Calculated properties

Task: estimate the DFT-r2SCAN result for the Ga vacancy complexed with a C substitutional on As in gallium(III) arsenide (GaAs) (net spin 0 μB at charge 0 and 1 μB at charge -1, in a metastable form at charge -1) (remark: the same atoms are lower as another defect; the pair isn't bound at some charges; one vibration describes it poorly; such values missed their lab check).
Answer: S (q = 0, from the q = -1 geometry) 31, accepting-mode phonon energy ħΩ for charge state 0, along the 0/-1 configuration coordinate 11 meV, S (q = -1, from the q = 0 geometry) 39, accepting-mode phonon energy ħΩ for charge state -1, along the 0/-1 configuration coordinate 12 meV and free-to-bound emission linewidth at 0 K (hole capture in charge state -1) 0.12 eV

Q: What does HISS give for a vacancy of Ca in CaF2 (Fm-3m) (net spin 0 μB at charge 0 and 1 μB at charge -1) (remark: a lower electronic state was found; one vibration describes it poorly; such values missed their lab check)?
A: The S (q = 0, from the q = -1 geometry) is 120, the accepting-mode phonon energy ħΩ for charge state 0, along the 0/-1 configuration coordinate is 27 meV, the S (q = -1, from the q = 0 geometry) is 150 and the accepting-mode phonon energy ħΩ for charge state -1, along the 0/-1 configuration coordinate is 39 meV.

Q: What does DFT-r2SCAN give for interstitial F complexed with a C substitutional on Si in quartz (silicon dioxide) (P3221) (net spin 0 μB at charge +1 and 1 μB at charge 0) (remark: the same atoms are lower as another defect; it has rearranged away from the named sites; one vibration describes it poorly; from an extrapolated curve; such values missed their lab check)?
A: The S (q = +1, from the q = 0 geometry) is 82 and the S (q = 0, from the q = +1 geometry) is 320.